At the ωB97X-D3(BJ) level, gaseous Mo(O)HCl⁻ (doublet, anion of: chlorohydridooxomolybdenum) shows a net Hirshfeld charge on the Mo atom of 0.09 e, a net Hirshfeld charge on the O atom of -0.45 e, a net Hirshfeld charge on the H atom of -0.23 e, a net Hirshfeld charge on the Cl atom of -0.41 e, a spin population (Hirshfeld) of the molybdenum atom of 0.97 and a spin population (Hirshfeld) of the oxygen atom of -0.03.
At the ωB97X-D3(BJ) level, gaseous Mo(O)H2⁺ (doublet, cation of: dihydridooxomolybdenum) shows a net Hirshfeld charge on the Mo atom of 1.15 e, a net Hirshfeld charge on the O atom of -0.13 e, a net charge on each H atom from Hirshfeld population analysis of -0.01 e, a spin population (Hirshfeld) of the molybdenum atom of 1.01, a spin population (Hirshfeld) of the oxygen atom of -0.04 and an unpaired spin population on each hydrogen from Hirshfeld analysis of 0.02.
At the ωB97X-D3(BJ) level, gaseous Mo(PhEt)(CO)3⁻ (doublet, anion of: tricarbonyl(ethylbenzene)molybdenum) shows a net Hirshfeld charge on the Mo atom of 0.28 e, a Hirshfeld charge on the ethylbenzene ligand of -0.46 e, a least positive net Hirshfeld charge on one coordinated CO of -0.28 e, a most positive carbonyl ligand charge (Hirshfeld) of -0.26 e, a spin population (Hirshfeld) of the molybdenum atom of 0.07 and a Hirshfeld spin population on the ethylbenzene ligand of 0.86.